| formula | symmetry | method | K$_0$ [GPa] |
|---|---|---|---|
| GaO | #61 | r2SCAN | 83 |
| Cd$_2$TeI$_2$ | #119 | r2SCAN+rVV10 | 18 |
| Rh$_3$Te$_8$ | #148 | r2SCAN+rVV10 | 72 |
| ordered K$_{1.5}$Na$_{0.5}$Zn$_6$O$_7$ | #6 | r2SCAN+rVV10 | 82 |